Simulation summary

| formula | space group | functional | remark | direct absorption onset at α = 1 μm⁻¹ [eV] | theoretical blueshift of the absorption onset from the bandgap [eV] | direct absorption onset at α = 10 μm⁻¹ [eV] | α<sub>direct</sub> at λ = 589 nm [per μm] | maximum theoretical PV efficiency for a 0.5-micrometer-thick absorber (direct absorption only) [%] |
|---|---|---|---|---|---|---|---|---|
| La<sub>2</sub>NiPtO<sub>6</sub> | #12 | r2SCAN+U shifted to the HSE06 gap | - | 3.76 | 0.30 | 3.97 | 0.00 | 0.4 |
| Tl2InBr5 | I4mm | r2SCAN+rVV10 shifted to the HSE06 gap | - | 3.72 | 0.17 | 4.45 | 0.00 | 0.4 |
| PbBi<sub>6</sub>O<sub>4</sub>(PO<sub>4</sub>)<sub>4</sub> | #2 | r2SCAN shifted to the HSE06 gap | - | 4.85 | 0.15 | 5.24 | 0.00 | 0.0 |
| ErSeF | #62 | r2SCAN shifted to the HSE06 gap | 4f levels left out | 3.37 | 0.47 | 3.93 | 0.00 | 1.9 |
| C9H8O4S | P-1 | r2SCAN+rVV10 shifted to the HSE06 gap | - | 3.34 | 0.00 | 3.72 | 0.00 | 2.0 |
| K<sub>5</sub>NpO<sub>6</sub> | #12 | r2SCAN shifted to the HSE06 gap | - | 4.37 | 1.02 | 4.51 | 0.00 | 0.4 |
| Cs<sub>2</sub>KLaF<sub>6</sub> | #14 | r2SCAN shifted to the HSE06 gap | - | 8.75 | 0.39 | 9.31 | 0.00 | 0.0 |
| ZnScInO<sub>4</sub> | #74 | r2SCAN shifted to the HSE06 gap | - | 4.23 | 0.17 | 5.09 | 0.00 | 0.0 |
| ordered Sr<sub>0.5</sub>Ca<sub>0.5</sub>CO<sub>3</sub> | #26 | r2SCAN shifted to the HSE06 gap | - | 7.19 | 0.41 | 8.35 | 0.00 | 0.0 |
| CdMnIn2Cl6 | R-3 | r2SCAN+U+rVV10 shifted to the HSE06 gap | - | 4.35 | 0.77 | 4.48 | 0.00 | 0.0 |
| KPt3AlO8 | Cm | r2SCAN shifted to the HSE06 gap | - | 3.09 | 0.10 | 3.58 | 0.00 | 3.4 |
| FrTaF<sub>6</sub> | #148 | r2SCAN shifted to the HSE06 gap | - | 8.67 | 0.08 | 8.71 | 0.00 | 0.0 |
| C<sub>10</sub>H<sub>14</sub>Cl<sub>2</sub>MnN<sub>2</sub>O<sub>2</sub> | #2 | r2SCAN+rVV10 shifted to the HSE06 gap | - | 5.61 | 1.75 | 5.80 | 0.00 | 0.0 |
| C<sub>11</sub>H<sub>8</sub>N<sub>2</sub>OPbS | #2 | r2SCAN+rVV10 shifted to the HSE06 gap | - | 3.13 | 0.04 | 3.38 | 0.00 | 3.1 |
| C<sub>24</sub>H<sub>23</sub>BrO<sub>3</sub> | #1 | r2SCAN+rVV10 shifted to the HSE06 gap | - | 3.79 | 0.16 | 4.16 | 0.00 | 0.2 |
| AgGa<sub>2</sub>O<sub>2</sub>(PO<sub>4</sub>) | #15 | r2SCAN shifted to the HSE06 gap | - | 4.82 | 0.88 | 6.31 | 0.00 | 0.0 |
| RbGaVF<sub>6</sub> | #149 | r2SCAN+U shifted to the HSE06 gap | - | 4.84 | 1.69 | 8.83 | 0.00 | 0.3 |
| KLaZnS<sub>3</sub> | #62 | r2SCAN shifted to the HSE06 gap | - | 3.48 | 0.13 | 3.81 | 0.00 | 1.3 |
| CuPtF<sub>6</sub> | #2 | r2SCAN shifted to the HSE06 gap | - | 3.29 | 0.07 | 4.20 | 0.00 | 1.7 |
| Sr3Nb2O8 | R-3m | r2SCAN shifted to the HSE06 gap | - | 6.18 | 0.35 | 6.55 | 0.00 | 0.0 |
| Li<sub>2</sub>VO<sub>2</sub>(PO<sub>4</sub>) | #33 | r2SCAN shifted to the HSE06 gap | - | 4.97 | 0.10 | 5.19 | 0.00 | 0.0 |
| Ta<sub>3</sub>Sb(PO<sub>4</sub>)<sub>6</sub> | #146 | r2SCAN shifted to the HSE06 gap | - | 3.64 | 0.06 | 4.27 | 0.00 | 0.8 |
| (H3O)2ZrF6 | C2/c | r2SCAN+rVV10 shifted to the HSE06 gap | - | 8.69 | 0.01 | 9.11 | 0.00 | 0.0 |
| C<sub>14</sub>H<sub>12</sub>CuN<sub>2</sub>O<sub>8</sub>S<sub>2</sub> | #2 | r2SCAN+rVV10 shifted to the HSE06 gap | - | 4.47 | 0.67 | 5.54 | 0.00 | 0.0 |